Calculated properties

crystal & space group & case & expt. & theory & result \\
\hline
Ba3FeO5 & Ibam & - & - & r2SCAN+U & density 5.83 g/cc; decomposition energy ΔE$_{d}$ (compound minus competing phases) 12 meV atom⁻¹ \\
Si$_{2}$Te$_{3}$I$_{2}$ & C2/m & - & - & r2SCAN+D4 & density 4.20 g/cc; decomposition energy ΔE$_{d}$ (compound minus competing phases) 44 meV atom⁻¹ \\
TbNiSb2 & P4/nmm & - & - & DFT-r2SCAN & density 8.59 g/cc; decomposition energy ΔE$_{d}$ (compound minus competing phases) 61 meV atom⁻¹; density of states at the Fermi level 0.57 per eV per atom \\
Si$_{2}$O$_{3}$Br$_{2}$ & P321 & - & - & rev-vdW-DF2 & density 2.51 g/cc; decomposition energy ΔE$_{d}$ (compound minus competing phases) 44 meV atom⁻¹ \\
Li$_{4}$PdO$_{4}$ & C2/m & no spin & - & DFT-r2SCAN & density 3.58 g/cc; cohesive energy 4.04 eV per atom \\
Na$_{2}$VCl$_{4}$ & Cmmm & - & - & r2SCAN+U & density 2.36 g/cc; decomposition energy ΔE$_{d}$ (compound minus competing phases) 2 meV atom⁻¹ \\
Pb$_{2}$PdBr$_{6}$ & P2$_{1}$/c & - & - & r2SCAN+rVV10 & density 6.12 g/cc; decomposition energy ΔE$_{d}$ (compound minus competing phases) 33 meV atom⁻¹; cohesive energy 2.98 eV per atom \\
YCuTe2 & P3m1 & - & - & DFT-PBE & density 5.93 g/cc; decomposition energy ΔE$_{d}$ (compound minus competing phases) 25 meV atom⁻¹; cohesive energy 4.03 eV per atom \\
BiAlIrO$_{6}$ & P312 & - & - & DFT-r2SCAN & density 7.99 g/cc; decomposition energy ΔE$_{d}$ (compound minus competing phases) 23 meV atom⁻¹; cohesive energy 4.94 eV per atom \\
Cu3MgS4 & P-4m2 & - & - & r2SCAN+rVV10 & density 3.89 g/cc; cohesive energy 3.87 eV per atom; density of states at the Fermi level 0.825 per eV per atom \\
Ti4RuB2As & I4/mcm & - & - & DFT-r2SCAN & density 6.32 g/cc; decomposition energy ΔE$_{d}$ (compound minus competing phases) 50 meV atom⁻¹; cohesive energy 5.97 eV per atom; density of states at the Fermi level 0.48 per eV per atom \\
ThTa4C5 & P63/mmc & no spin & - & DFT-r2SCAN & density 13.79 g/cc; cohesive energy 8.19 eV per atom; density of states at the Fermi level 0.333 per eV per atom \\
MnNiRuGa & F-43m & - & - & r2SCAN+rVV10 & density 9.35 g/cc; decomposition energy ΔE$_{d}$ (compound minus competing phases) 26 meV atom⁻¹; cohesive energy 4.87 eV per atom; density of states at the Fermi level 0.28 per eV per atom \\
BaSrRu2O6 & Pmma & - & - & DFT-r2SCAN & density 6.92 g/cc; decomposition energy ΔE$_{d}$ (compound minus competing phases) 24 meV atom⁻¹; cohesive energy 5.37 eV per atom; density of states at the Fermi level 0.24 per eV per atom \\
TaW$_{4}$B$_{3}$ & I4/mcm & no spin & - & DFT-r2SCAN & density 16.34 g/cc; cohesive energy 7.63 eV per atom; density of states at the Fermi level 0.34 per eV per atom \\
ZrWN$_{3}$ & Cmcm & - & - & DFT-r2SCAN & density 9.86 g/cc; cohesive energy 6.71 eV per atom; density of states at the Fermi level 0.26 per eV per atom \\
LiMn$_{2}$H$_{4}$ & Fd$\bar{3}$m & - & - & DFT-r2SCAN & density 3.70 g/cc; cohesive energy 2.62 eV per atom; density of states at the Fermi level 0.267 per eV per atom \\
Nd2FeAlO6 & P21/m & - & - & r2SCAN+U & density 6.84 g/cc; decomposition energy ΔE$_{d}$ (compound minus competing phases) 22 meV atom⁻¹ \\
Fe$_{11}$Rh$_{2}$Pt$_{3}$ & Pm$\bar{3}$m & - & - & DFT-r2SCAN & density 11.13 g/cc; decomposition energy ΔE$_{d}$ (compound minus competing phases) 31 meV atom⁻¹; cohesive energy 5.14 eV per atom; density of states at the Fermi level 0.68 per eV per atom \\
VOF & Fddd & - & VOF (rutile, P42/mnm): density 4.46 g/cm³ (directly observed density) & DFT-PBE & density 4.58 g/cc; decomposition energy ΔE$_{d}$ (compound minus competing phases) 131 meV atom⁻¹; cohesive energy 5.63 eV per atom; density of states at the Fermi level 0.97 per eV per atom \\
Rh3Sn & P4/mmm & - & - & DFT-PBE & density 11.47 g/cc; cohesive energy 5.35 eV per atom; density of states at the Fermi level 0.80 per eV per atom \\
La$_{3}$AuI$_{3}$ & P2$_{1}$/m & - & - & DFT-PBE & density 6.17 g/cc; decomposition energy ΔE$_{d}$ (compound minus competing phases) 20 meV atom⁻¹; cohesive energy 3.97 eV per atom; density of states at the Fermi level 0.80 per eV per atom \\
La4Pd5Bi4 & P-43m & - & - & DFT-r2SCAN & density 9.41 g/cc; decomposition energy ΔE$_{d}$ (compound minus competing phases) 56 meV atom⁻¹; cohesive energy 4.47 eV per atom; density of states at the Fermi level 0.11 per eV per atom \\
RbKCoO3 & Ama2 & - & - & r2SCAN+U & density 3.39 g/cc \\
NbNS & Pmmn & - & - & r2SCAN+rVV10 & density 4.45 g/cc; decomposition energy ΔE$_{d}$ (compound minus competing phases) 69 meV atom⁻¹; cohesive energy 5.94 eV per atom \\
BaCu3O4 & P4/mmm & - & - & DFT-r2SCAN & density 5.44 g/cc; cohesive energy 4.43 eV per atom; density of states at the Fermi level 0.201 per eV per atom \\
FrFeSn$_{2}$O$_{6}$ & Cm & - & - & r2SCAN+U & density 5.43 g/cc; decomposition energy ΔE$_{d}$ (compound minus competing phases) 34 meV atom⁻¹ \\
Cr$_{5}$F$_{13}$ & P$\bar{1}$ & - & - & r2SCAN+U & density 3.70 g/cc; decomposition energy ΔE$_{d}$ (compound minus competing phases) 28 meV atom⁻¹ \\
Cs$_{2}$RuH$_{6}$Te & Cm & - & - & DFT-r2SCAN & density 3.69 g/cc; decomposition energy ΔE$_{d}$ (compound minus competing phases) 132 meV atom⁻¹; cohesive energy 2.63 eV per atom \\
SbSBr (antimony sulfide bromide) & Pnma & - & density 4.94 g/cm³ (298 K, X-ray) & DFT-PBE & density 4.17 g/cc; decomposition energy ΔE$_{d}$ (compound minus competing phases) -21 meV atom⁻¹; cohesive energy 2.83 eV per atom \\
SrGa3 & P63/mmc & no spin & - & DFT-PBE & density 5.16 g/cc; cohesive energy 2.75 eV per atom; density of states at the Fermi level 0.48 per eV per atom \\
NaCl-type cerium mononitride & - & - & density 7.89 g/cm³ & DFT-PBEsol & density 8.24 g/cc; density of states at the Fermi level 1.29 per eV per atom \\